{"formula": "a free-standing (100) film of 6 cation layers cut from cubic (fluorite, Fm-3m) CeO2", "case": "with 1 × (O replaced by 2 Cl) on each face per 29 Å² cell", "xc": "r²SCAN+rVV10", "remark": "not checked against measurements", "surface stress f along the 5.43 Å cell axis (f > 0 for tension) [N/m]": -2.97, "surface stress component perpendicular to the 5.43 Å axis (positive in tension) [N/m]": -2.98, "unsigned shear surface stress along the cell's 5.43 Å side [N/m]": 0.15}